Computed values

tetragonal Li2AcNpF8 in I-4 | r²SCAN | nearest-neighbour Li–F distance: 1.89 Å | nearest-neighbour Np–F distance: 2.39 Å | nearest-neighbour Ac–F distance: 2.48 Å
tetragonal TiAgGa2 in P4/mmm | r²SCAN | nearest-neighbour Ag–Ga distance: 2.79 Å | nearest-neighbour Ti–Ga distance: 2.79 Å
monoclinic TiTe5 in Cm | r2SCAN+rVV10 | nearest-neighbour Ti–Te distance: 2.84 Å | first-neighbor distance r(Te–Te): 2.85 Å
CuNiInF6 in P-31c | r2SCAN+U | nearest-neighbour Ni–F distance: 2.02 Å | nearest-neighbour In–F distance: 2.10 Å | nearest-neighbour Cu–F distance: 2.23 Å
Sr3ZnAs3 in Cmce | r2SCAN+rVV10 | nearest-neighbour Zn–As distance: 2.51 Å | nearest-neighbour Sr–Zn distance: 3.06 Å | nearest-neighbour Sr–As distance: 3.14 Å
orthorhombic Gd2GeO5 in Pnma | r²SCAN | nearest-neighbour Ge–O distance: 1.74 Å | nearest-neighbour Gd–O distance: 2.29 Å
cubic Sr3ZnN in Pm-3m | r2SCAN+rVV10 | nearest-neighbour Sr–N distance: 2.61 Å | nearest-neighbour Sr–Zn distance: 3.69 Å
monoclinic VTeF2 in P2/c | r2SCAN+U+rVV10 | nearest-neighbour V–F distance: 2.08 Å | first-neighbor distance r(Te–Te): 2.92 Å
orthorhombic ordered ZnGa1.5Al0.5 in Cmmm | r²SCAN | first-neighbor distance r(Zn–Zn): 2.54 Å | first-neighbor distance r(Ga–Ga): 2.57 Å | nearest-neighbour Zn–Al distance: 2.59 Å
tetragonal La2Au4Ga3Sb in P-4m2 | r²SCAN | nearest-neighbour Au–Ga distance: 2.50 Å | nearest-neighbour Au–Sb distance: 2.76 Å | nearest-neighbour La–Ga distance: 3.40 Å
monoclinic RbCrP2S7 in C2 | r²SCAN | nearest-neighbour P–S distance: 2.01 Å | nearest-neighbour Cr–S distance: 2.42 Å | nearest-neighbour Rb–S distance: 3.46 Å
hexagonal LaIr2Ga9 in P6/mmm | r²SCAN | nearest-neighbour Ir–Ga distance: 2.34 Å | nearest-neighbour La–Ga distance: 3.43 Å
monoclinic Hf2Ta4Ge3C3 in C2/c | r²SCAN | nearest-neighbour Ta–C distance: 2.19 Å | nearest-neighbour Hf–C distance: 2.27 Å | nearest-neighbour Ta–Ge distance: 2.74 Å
triclinic C9H17CoN6 in P-1 | r2SCAN+rVV10 | nearest-neighbour N–H distance: 1.02 Å | nearest-neighbour C–H distance: 1.09 Å | nearest-neighbour C–N distance: 1.16 Å | nearest-neighbour Co–C distance: 1.85 Å
C6H4CuNO2 in Fdd2 | r2SCAN+rVV10 | nearest-neighbour H–C distance: 1.08 Å | nearest-neighbour C–O distance: 1.24 Å | nearest-neighbour N–C distance: 1.35 Å | first-neighbor distance r(C–C): 1.38 Å | nearest-neighbour Cu–O distance: 1.85 Å
orthorhombic CaPd2Au5 in Pbam | r²SCAN | nearest-neighbour Pd–Au distance: 2.84 Å | first-neighbor distance r(Au–Au): 2.89 Å | nearest-neighbour Ca–Au distance: 2.91 Å
K4Tc2OCl10 in I4/mmm | r2SCAN+rVV10 | nearest-neighbour Tc–O distance: 1.87 Å | nearest-neighbour Tc–Cl distance: 2.38 Å | nearest-neighbour K–Cl distance: 3.15 Å
K6YbBr8 in Fm-3m | r2SCAN+rVV10 | nearest-neighbour Yb–Br distance: 2.91 Å | nearest-neighbour K–Br distance: 3.25 Å
TiPd4Au4 in I4/mmm | r²SCAN | nearest-neighbour Ti–Pd distance: 2.73 Å | nearest-neighbour Pd–Au distance: 2.78 Å
cubic MgFe4As12 in Im-3 | r²SCAN | nearest-neighbour Fe–As distance: 2.36 Å | nearest-neighbour Mg–As distance: 3.11 Å
orthorhombic Sc5CSe2 in Pbam | r²SCAN | nearest-neighbour Sc–C distance: 2.27 Å | nearest-neighbour Sc–Se distance: 2.77 Å
orthorhombic Pd2PtCu in Cmcm | r²SCAN | nearest-neighbour Pd–Cu distance: 2.66 Å | nearest-neighbour Pd–Pt distance: 2.68 Å
Ag2Mo3O10 in C2/m | r²SCAN | nearest-neighbour Mo–O distance: 1.70 Å | nearest-neighbour Ag–O distance: 2.20 Å
Nd3Rh4Sn13 in Pm-3n | r²SCAN | nearest-neighbour Rh–Sn distance: 2.67 Å | first-neighbor distance r(Sn–Sn): 2.99 Å | nearest-neighbour Nd–Sn distance: 3.42 Å